Simulation summary

The (010) surface of BaZnO2 [Pna21] (3.7 Å film) was studied in r2SCAN+D3(BJ), where its computed direct gap E_g,dir equals 2.564 eV.

Within PET-MAD-S 1.6 (machine-learned potential), the (001) surface of tetragonal ScPtAg [P4/nmm] (8.7 Å slab) is found to have a surface formation energy of 1.41 J/m².

Within PET-OMat-S (machine-learned potential), orthorhombic Pt10LiPdAg4 [Cmmm] is found to have a VRH shear modulus G of 50.83 GPa, a Hill-averaged Young's modulus of 138.8 GPa, a highest zone-center phonon frequency of the computed cell of 365.9 cm⁻¹, an enthalpy of mixing ΔH_mix from the I4/mmm end members Pt5PdAg2 and Pt5LiAg2 of -7.741 meV per atom, a Poisson's ratio (Hill) of 0.366 and a polycrystalline P-wave velocity of 3.827 km s⁻¹.

Within HISS, a Co_Zn center in zinc metagermanate ilmenite (12.5% Co doping) is found to have a computed largest eigenvalue gap in the neighborhood of the Fermi level of 5.280 eV, a computed highest occupied to lowest unoccupied eigenvalue gap of 5.280 eV, a net spin magnetic moment per cell of 3 μ_B and a maximum site-projected spin moment of 2.695 μ_B.

The (001) surface of monoclinic Co2Ag2Cu [C2/m] (5.5 Å slab) was studied in PET-OMat-S (machine-learned potential), where its surface formation energy equals 1.16 J/m².

Within r2SCAN, the (101) surface of tetragonal TaMn5Al4 [P4/mmm] (11.7 Å slab) is found to have a mean density of states in a window of roughly ±0.2 eV centred on E_F of 0.533 states/eV per atom, a DOS spin polarization near E_F of -14.68 % and a maximum site-projected spin moment of 4.076 μ_B.

Within optB86b-vdW, the (11-20) surface of rhombohedral AuBi2Sb [R-3m] (10.7 Å slab) is found to have a computed E_g of 0.00 eV.

Within PBEsol, the (100) surface of monoclinic SiGe [C2] (H-capped slab of thickness 12.3 Å) is found to have a CBM depth below vacuum of 3.70 eV.